Computed values

[optB88-vdW//r2SCAN+rVV10] alpha-cristobalite SiO2(101) with 4.9 surface hydroxyls per nm² present as single silanols, reaction O-H* + HfCp(NMe2)3 → O-Hf(C5H5)(NMe2)2* + HNMe2 (HfCp(NMe2)3 = (cyclopentadienyl)tris(dimethylamido)hafnium), 1.63 nm² surface unit cell (remark: not checked against measurements): reaction energy to the adsorbed products, relative to the separated reactants = -2.34 eV, reaction energy from the separated reactants to the separated products = -1.61 eV, gaseous product desorption energy = 0.73 eV
[r2SCAN+rVV10] bare C54-TiSi2(001), reaction [C2H5O]* + MoCl5 → Cl* + [C2H5O]MoCl4* at a full inhibitor layer of ethanol (bound by EtOH → C2H5O* + H*; 5.1 per nm²), less one molecule per cell,, 1.57 nm² cell (remark: not checked against measurements; the slab has a lower form): reaction energy to the adsorbed products, relative to the separated reactants = -1.95 eV, reaction energy from the separated reactants to the separated products = 0.01 eV
[ωB97M-V//r2SCAN+rVV10] amorphous Al2O3 with 7.2 OH per nm², carrying the product of O-H* + MoCp2H2 → O-MoH2(C5H5)* + CpH, reaction MoH2(C5H5)* + H2 → MoH3* + CpH, 1.11 nm² cell (remark: not checked against measurements; one patch of a glass that a learned potential made; the slab has a lower form): reaction energy to the adsorbed products, relative to the separated reactants = 0.72 eV, reaction energy from the separated reactants to the separated products = 3.11 eV, reaction energy including product desorption, relative to the separated reactants, with the surface annealed = 2.67 eV, gaseous product desorption energy = 2.39 eV
[RPBE//r2SCAN+rVV10] Ru(0001), with a quarter layer of O in hcp hollows (2×2), reaction C3H9Si* → CH3* + C2H6Si* at a full inhibitor layer of (dimethylamino)trimethylsilane (bound by SiMe3(NMe2) → SiC3H9* + C2H6N*; 1.1 per nm²), 1.76 nm² cell (remark: r2SCAN+rVV10 missed its lab check on layers' densities and losses; the products may lie far above their lowest places): ΔE_rxn to the adsorbed products = 1.31 eV
[HSE06-D3(BJ)//r2SCAN+rVV10] (2×1)-reconstructed Si(100) with each dimer capped by one OH and one H (OH groups all on the same side of the row), reaction Si-H* + RuCp2 → Si-Ru(C5H5)* + CpH (with further changes of bonds; RuCp2 = bis(cyclopentadienyl)ruthenium), 1.18 nm² surface unit cell (remark: not checked against measurements): reaction energy including product desorption, relative to the separated reactants, with the surface annealed = 0.53 eV
[rev-vdW-DF2//r2SCAN+rVV10] uncovered cubic TaN(100) in a distorted form, reaction Hf(NMe2)4 → C8H23HfN4* + H* (by C-H scission, on the surface's metal atoms; Hf(NMe2)4 = tetrakis(dimethylamido)hafnium), 1.54 nm² surface unit cell (remark: not checked against measurements; a structure isn't fully relaxed; its electronic state is in doubt; the ideal slab's distortion is peculiar to this cell): energy of the adsorbed products relative to the separated reactants, with surface annealing = -3.88 eV
[HSE06-D3(BJ)//r2SCAN+rVV10] rutile SnO2(110) with 4.7 nm⁻² terminal OH and 4.7 nm⁻² bridging OH, reaction O-H* + Ru(EtCp)2 → O-Ru(EtCp)* + EtCpH (Ru(EtCp)2 = bis(ethylcyclopentadienyl)ruthenium) at a full inhibitor layer of (dimethylamino)trimethylsilane (bound by SiMe3(NMe2) + H* → SiC3H9* + C2H7N; 2.3 per nm²), less one molecule per cell,, 1.29 nm² surface unit cell (remark: not checked against measurements; sensitive to the slab's thickness): reaction energy to the adsorbed products, relative to the separated reactants = 0.78 eV, reaction energy from the separated reactants to the separated products = 2.23 eV
[optB88-vdW//r2SCAN+rVV10] amorphous HfO2 with 6.7 OH per 100 Å² of surface, reaction GaCl3 → GaCl2* + Cl* at a full inhibitor layer of (dimethylamino)trimethylsilane (bound by SiMe3(NMe2) + H* → SiC3H9* + C2H7N; 2.5 per nm²), less one molecule per cell,, 1.19 nm² surface unit cell (remark: not checked against measurements; one patch of a glass that a learned potential made): reaction energy to the adsorbed products, relative to the separated reactants = -2.00 eV
[optB88-vdW//r2SCAN+rVV10] dimerized (100) face of Si0.5Ge0.5 (2×1 reconstruction, every dimer atom singly H-terminated), reaction Si-H* + MoCl5 → Si-MoCl4* + HCl, 1.22 nm² surface unit cell (remark: not checked against measurements; one random arrangement of the alloy): reaction energy to the adsorbed products, relative to the separated reactants = -0.65 eV, reaction energy from the separated reactants to the separated products = -0.46 eV, gaseous product desorption energy = 0.19 eV
[optB88-vdW//r2SCAN+rVV10] amorphous Si3N4 with F and NH surface densities of 4.3 and 4.3 nm⁻², respectively, reaction Hf(MeCp)2Me(OMe) → Hf(MeCp)2(OMe)* + Me* (opening one of the surface's Si-N bonds; Hf(MeCp)2Me(OMe) = methoxo(methyl)bis(methylcyclopentadienyl)hafnium), 1.16 nm² surface unit cell (remark: not checked against measurements; its edge-sharing tetrahedra may be unusually reactive; one patch of a glass that a learned potential made; the slab has a lower form): reaction energy to the adsorbed products, relative to the separated reactants = -1.51 eV
[rev-vdW-DF2//r2SCAN+rVV10] F/TiN(111) (1 ML, adsorbed at the next-layer N sites), reaction MoOCl4 → MoCl4* + O* (in which further bonds part too), 0.93 nm² surface unit cell (remark: not checked against measurements; other bonds change too; the path was followed in a higher electronic state): energy of the adsorbed products relative to the separated reactants, with surface annealing = -1.72 eV
[RPBE//r2SCAN+rVV10] bare RuO2(110) surface, reaction HfCl4 → HfCl3* + Cl*, 1.18 nm² surface unit cell (remark: not checked against measurements; its electronic state is in doubt; r2SCAN+rVV10's magnetism here may be an artefact): reaction energy to the adsorbed products, relative to the separated reactants = -1.82 eV
[rev-vdW-DF2//r2SCAN+rVV10] 4H-SiC(0001), with one OH on each top Si atom, reaction O-H* + HfCp(NMe2)3 → O-Hf(NMe2)3* + CpH (HfCp(NMe2)3 = (cyclopentadienyl)tris(dimethylamido)hafnium), 0.98 nm² cell (remark: not checked against measurements; on the hexagonally stacked one of this polytype's two terraces; other bonds change too): reaction energy from the separated reactants to the separated products = -0.97 eV
[r2SCAN+rVV10] clean Rh(111), reaction MoO2Cl2 → MoOCl2* + O*, 0.99 nm² surface unit cell (remark: not checked against measurements; r2SCAN+rVV10's magnetism here may be an artefact): reaction energy to the adsorbed products, relative to the separated reactants = -1.99 eV
[rev-vdW-DF2//r2SCAN+rVV10] wz-CoO(0001) with 5.7 bridging OH nm⁻², as a model of the native oxide on cobalt, reaction O-[C3H9Si]* + Hf(NMe2)4 → O-Hf(NMe2)3* + [C3H9Si]NMe2 (Hf(NMe2)4 = tetrakis(dimethylamido)hafnium) at a full inhibitor layer of (dimethylamino)trimethylsilane (bound by SiMe3(NMe2) + H* → SiC3H9* + C2H7N; 2.8 per nm²), 1.40 nm² surface unit cell (remark: not checked against measurements; other bonds change too; this method nearly closes the oxide's gap): reaction energy from the separated reactants to the separated products = 0.32 eV
[optB88-vdW//r2SCAN+rVV10] clean Mo(110), reaction C8H17S* → C8H17* + S* at a full inhibitor layer of 1-octanethiol (bound by OctSH → C8H17S* + ½ H2; 5.9 per nm²), 1.54 nm² surface unit cell (remark: r2SCAN+rVV10 missed its lab check on layers' densities and losses; the products may lie far above their lowest places): ΔE_rxn to the adsorbed products = 0.21 eV
[rev-vdW-DF2//r2SCAN+rVV10] Ge(100)-(2×1) with two H per dimer, one on each dimer atom, reaction Ge-H* + MoO2Cl2 → Ge-(MoO2Cl2·H)*, 1.28 nm² surface unit cell (remark: not checked against measurements): reaction energy to the adsorbed products, relative to the separated reactants = -0.13 eV
[RPBE//r2SCAN+rVV10] bare CoSi2(111), ending in a Si-Co-Si trilayer, reaction Mo(CO)6 → Mo(CO)5* + CO*, 1.10 nm² cell (remark: not checked against measurements; other bonds change too): energy of the adsorbed products relative to the separated reactants, with surface annealing = 0.55 eV
[HSE06-D3(BJ)//r2SCAN+rVV10] OH-terminated hexagonal La2O3(0001) at a coverage of 10.0 OH nm⁻², reaction Hf(NMe2)4 → Hf(NMe2)3* + NMe2* (Hf(NMe2)4 = tetrakis(dimethylamido)hafnium), 1.20 nm² surface unit cell (remark: not checked against measurements; the slab has a lower form; the surface has many forms, and lower ones may exist): reaction energy to the adsorbed products, relative to the separated reactants = -1.83 eV
[optB88-vdW//r2SCAN+rVV10] clean Cu(111), reaction [C6H6N]* + Cu(hfac)2 → hfac* + [C6H6N]Cu(hfac) (Cu(hfac)2 = bis(hexafluoroacetylacetonato)copper) at a full inhibitor layer of aniline (bound by aniline → C6H6N* + ½ H2; 5.4 per nm²), less one molecule per cell,, 1.48 nm² surface unit cell (remark: not checked against measurements; a product has no bond to the surface, and might desorb; a surface atom is drawn up, over an unknown barrier): reaction energy from the separated reactants to the separated products = 1.88 eV
[optB88-vdW//r2SCAN+rVV10] Cu2O(100) with 5.6 bridging OH per nm² (a model of copper's native oxide), carrying the product of O-H* + CoCp2 → O-Co(C5H5)* + CpH, reaction Co(C5H5)* + H2 → CoH(C5H5)* + H* (with that H on an atom that held the fragment), 1.43 nm² surface unit cell (remark: not checked against measurements; the precursor's own reaction is doubtful): energy of the adsorbed products relative to the separated reactants, with surface annealing = -0.75 eV
[r2SCAN+rVV10] bare W-terminated WC(0001), reaction HfCp(NMe2)3 → Hf(C5H5)(NMe2)2* + NMe2* (HfCp(NMe2)3 = (cyclopentadienyl)tris(dimethylamido)hafnium), 0.88 nm² surface unit cell (remark: not checked against measurements): reaction energy to the adsorbed products, relative to the separated reactants = -2.89 eV
[ωB97M-V//r2SCAN+rVV10] hydroxylated monoclinic ZrO2(-111), with 4.5 bridging OH per nm², carrying the product of O-H* + Ru(EtCp)(NC4H4) → O-Ru(EtCp)* + pyrrole, reaction Ru(EtCp)* + H2 → RuH* + EtCpH, 1.33 nm² surface unit cell (remark: not checked against measurements; the precursor's own reaction is doubtful): reaction energy from the separated reactants to the separated products = 3.20 eV
[r2SCAN+rVV10] clean Co(0001), reaction [C6H5N]H* + CoCp(CO)2 → [C6H5N]Co(CO)2* + CpH (CoCp(CO)2 = dicarbonyl(cyclopentadienyl)cobalt) at a full inhibitor layer of aniline (bound by aniline → C6H6N* + ½ H2; 2.0 per nm²), less one molecule per cell,, 1.47 nm² surface unit cell (remark: not checked against measurements; a structure isn't fully relaxed; other bonds change too): reaction energy from the separated reactants to the separated products = -0.59 eV